| crystal | space group | case | theory | result |
|---|---|---|---|---|
| BGaIn2P4 | Amm2 | - | PET-OMat-S+D3(BJ) (machine-learned potential) | V/N 20.0 Å³/atom |
| CsRbV2N4 | F-43m | -2.4% biaxial strain in the (001) plane | HSE12 | calculated energy gap 1.52 eV |